DFT results

PBE+D3(BJ) predicts that WReS2Se2 [P-6m2, #187] (remark: doubtful: the cell and its end members may not have kept one structure) has an energy of mixing from WSSe and ReSSe in the P-6m2 structure of -29.53 meV/atom.